Calculated properties

PBEsol+D3(BJ) predicts that Si4GeC3 in Cm has a density of states N(E) averaged over approximately EF ± 0.2 eV of 0.142 states/eV per atom. DFT (PBEsol) predicts that Pb2TiTaO6 in P4/mmm, tetragonal has a density of states N(E) averaged over approximately EF ± 0.2 eV of 0.292 states/eV per atom and an electron spin polarization in an energy window around EF of 16.03 %. DFT (PBEsol) gives an ultrathin sheet of Ta3TiSe8 a density of states N(E) averaged over approximately EF ± 0.2 eV of 0.415 states/eV per atom. rev-vdW-DF2 predicts that FeNbTe4 in P2/m has a density of states N(E) averaged over approximately EF ± 0.2 eV of 0.544 states/eV per atom, an electron spin polarization in an energy window around EF of -29.43 % and a largest on-site spin moment of 0.807 Bohr magnetons. DFT (PBE) predicts that ZrNbCN in R3m, rhombohedral has a density of states N(E) averaged over approximately EF ± 0.2 eV of 0.342 states/eV per atom and an avg. Fermi velocity vF of 6.541 10⁵ m/s. AM05 predicts that CaLaSn2O6 in R32, rhombohedral has a density of states N(E) averaged over approximately EF ± 0.2 eV of 0.117 states/eV per atom. DFT (PBEsol) gives AgAl3 in C2/m, monoclinic ((001) biaxial strain, ε = +1.6%) (remark: doubtful: the k-mesh, or the interpolation on it, may be too coarse) a density of states N(E) averaged over approximately EF ± 0.2 eV of 0.317 states/eV per atom. PBE+SOC gives α-Ta a density of states N(E) averaged over approximately EF ± 0.2 eV of 1.407 states/eV per atom and an avg. Fermi velocity vF of 5.722 10⁵ m/s. r2SCAN meta-GGA predicts that Co3Pt2Cu3 in P4mm (-3% biaxial strain in the (001) plane) has a density of states N(E) averaged over approximately EF ± 0.2 eV of 0.627 states/eV per atom, an electron spin polarization in an energy window around EF of -58.45 % and a largest on-site spin moment of 2.044 Bohr magnetons. TPSS predicts that Ta2N in I41/amd, tetragonal has a density of states N(E) averaged over approximately EF ± 0.2 eV of 0.389 states/eV per atom. PBE+D3(BJ) gives HfPtSe3Te in P3m1, trigonal ((0001) biaxial strain, ε = -2%) a density of states N(E) averaged over approximately EF ± 0.2 eV of 0.220 states/eV per atom, an energy difference ΔE with respect to the unstrained lattice of 8.537 meV atom⁻¹ and a mean in-plane stress σ∥ (positive = tensile) of -2.887 GPa. revTPSS predicts that IrCo3 in P-6m2, hexagonal ((0001) biaxial strain, ε = -1%) has a density of states N(E) averaged over approximately EF ± 0.2 eV of 1.068 states/eV per atom, an avg. Fermi velocity vF of 2.963 10⁵ m/s, an electron spin polarization in an energy window around EF of -18.50 % and a largest on-site spin moment of 1.706 Bohr magnetons. revPBE gives TiTaRe2 in Pmmm, orthorhombic ((010) biaxial strain, ε = -1%) a density of states N(E) averaged over approximately EF ± 0.2 eV of 0.484 states/eV per atom and an avg. Fermi velocity vF of 6.185 10⁵ m/s. DFT (PBEsol) predicts that rutile VO2 in P42/mnm has a density of states N(E) averaged over approximately EF ± 0.2 eV of 0.502 states/eV per atom, an electron spin polarization in an energy window around EF of 82.17 %, an arithmetic mean of the Voigt and Reuss shear moduli of 119.4 GPa, a Hill Young's modulus EH of 308.8 GPa, an elastic stiffness c11 of 328.5 GPa and an elastic stiffness c12 of 243.2 GPa. DFT-LDA predicts that RuCoNiSi6 in P3m1, trigonal ((0001) biaxial strain, ε = -0.75%) has a density of states N(E) averaged over approximately EF ± 0.2 eV of 0.386 states/eV per atom. DFT (PBE) predicts that TaNbAsP in Pmm2, orthorhombic (-1.6% uniaxial deformation along [010]) (remark: doubtful) has a density of states N(E) averaged over approximately EF ± 0.2 eV of 0.140 states/eV per atom. LDA (VWN) gives WHfS2Te2 in P-6m2, hexagonal a density of states N(E) averaged over approximately EF ± 0.2 eV of 0.499 states/eV per atom. r2SCAN meta-GGA gives VSnSe2S2 in P3m1, trigonal a density of states N(E) averaged over approximately EF ± 0.2 eV of 0.346 states/eV per atom, an electron spin polarization in an energy window around EF of 74.16 % and a largest on-site spin moment of 1.396 Bohr magnetons. DFT (PBE) predicts that Ti2MoCN2 in Imm2, orthorhombic has a density of states N(E) averaged over approximately EF ± 0.2 eV of 0.413 states/eV per atom. revPBE+D3(BJ) predicts that simple cubic Se has a density of states N(E) averaged over approximately EF ± 0.2 eV of 0.466 states/eV per atom and an avg. Fermi velocity vF of 16.54 10⁵ m/s. DFT (PBE) predicts that TaWCSi in R3m, rhombohedral ((0001) biaxial strain, ε = -2%) has a density of states N(E) averaged over approximately EF ± 0.2 eV of 0.747 states/eV per atom, an avg. Fermi velocity vF of 4.189 10⁵ m/s, an energy difference ΔE with respect to the unstrained lattice of 7.515 meV atom⁻¹ and a mean in-plane stress σ∥ (positive = tensile) of -4.149 GPa. DFT (PBE) gives Au2PbP2 in Cmcm, orthorhombic ((010) biaxial strain, ε = -1.5%) a density of states N(E) averaged over approximately EF ± 0.2 eV of 0.328 states/eV per atom, an energy difference ΔE with respect to the unstrained lattice of 5.288 meV atom⁻¹ and a mean in-plane stress σ∥ (positive = tensile) of -2.718 GPa. LAK gives VPd3 in I4/mmm, tetragonal a density of states N(E) averaged over approximately EF ± 0.2 eV of 0.778 states/eV per atom, an electron spin polarization in an energy window around EF of 42.92 % and a largest on-site spin moment of 1.662 Bohr magnetons. r2SCAN meta-GGA predicts that rock-salt TiN ((001) biaxial strain, ε = +0.75%) has a density of states N(E) averaged over approximately EF ± 0.2 eV of 0.418 states/eV per atom, an avg. Fermi velocity vF of 7.149 10⁵ m/s, an energy difference ΔE with respect to the unstrained lattice of 2.000 meV atom⁻¹ and a mean in-plane stress σ∥ (positive = tensile) of 4.779 GPa.